Calculated properties

- (211)-oriented B2 YPd surface: r2SCAN meta-GGA γ_surf 1.20 J/m²
- luzonite (Cu3AsS4): HSE06 hybrid DFT total magnetic moment per atom 0.00 μB/atom